First-principles data

We ran RPBE on perovskite LaTmO₃ and found that its E_ads(H) from RPBE is 0.74 eV.

We ran RPBE on the (111) facet of beta-MgPd₃ and found that its E_ads(H) from RPBE is -0.409 eV, its ΔE_CO* (RPBE) is -1.61 eV and its E_ads(H) − E_ads(CO) (RPBE) is 1.20 eV.